tetragonal CuAgB2S4 (space group I-4, no. 82) by r2SCAN+D4 → me* 0.53 m0
orthorhombic RbNa2AgSO (space group Pmn21, no. 31) by r2SCAN meta-GGA → me* 0.63 m0
Gd2Ni2Si5Ge (space group Amm2) by HSE03 → computed VBM–CBM gap 0.0 eV
orthorhombic Nb3Ta2Mo (space group Amm2, no. 38) by HSE06 hybrid DFT → average DOS within approximately ±0.2 eV of the Fermi level 0.946 states/eV per atom